- wurtzite gallium(III) nitride [P63mc], F interstitial adjacent to Mn substituting for Ga, spin-1/2 center with charge +2, near-Cs symmetry: PBEsol on HSE06 geometries (remark: may be spin-contaminated) spin population summed over all F atoms -0.02 electrons, spin population summed over all Ga atoms 0.05 electrons, spin population summed over all Mn atoms 0.95 electrons, spin population summed over all N atoms 0.01 electrons
- reaction Co(CH2CHCH2)(CO)3(g) + Si2Cl6(g) + 2 H2(g) → CoSi2(s) + 3/2 C2H2(g) + 3 CO(g) + 6 HCl(g): rev-vdW-DF2 (remark: this method missed its lab check, putting depositions too far uphill) ΔE_elec of reaction 8.91 eV, Gibbs reaction energy at 200 °C, all gases at 1 bar each 3.94 eV, Gibbs reaction energy at 300 °C, all gases at 1 bar each 3.01 eV, Gibbs reaction energy at 400 °C, all gases at 1 bar each 2.09 eV